DFT results

Compound; Symmetry; Functional; Result
RhCu2Sr3O9; #164; r2SCAN meta-GGA; bulk modulus 152 GPa
Y2BaSe3; #164; r2SCAN+rVV10; "avg. Bader vol. (Ba) 27.6 Å^3; avg. Bader vol. (Y) 16.3 Å^3; avg. Bader vol. (Se) 33.7 Å^3"
AgTlF4; #65; HSE06 hybrid DFT; "calculated direct band gap 1.44 eV; calculated energy gap including spin-orbit interaction 1.40 eV; calculated direct band gap with SOC 1.40 eV"
AgGa4Al5; C2/m; r2SCAN meta-GGA; "real part of the dielectric constant at a wavelength of 633 nm -57; ε2 at 633 nm 22"